Computed values

r2SCAN+rVV10 run on amorphous SiO2 with 4.1 OH per nm², bis(ethylcyclopentadienyl)ruthenium adsorbed on a full inhibitor layer of butanoic acid (bound by nPrCOOH + OH* → C4H7O2* + H2O; 3.4 per nm²), 1.45 nm² cell (remark: not checked against measurements; one patch of a glass that a learned potential made; the slab has a lower form) finished: molecular adsorption energy (negative if bound) = -0.85 eV